crystal; symmetry; case; functional; remark; volume per atom [Å^3/atom]
half-Heusler TiCoSb; F-43m; -2% uniaxial strain along [110]; r2SCAN-L; -; 16.7
full-Heusler VRu₂Si; -; under 7.5 GPa; DFT-PBEsol; not the ground state; 12.3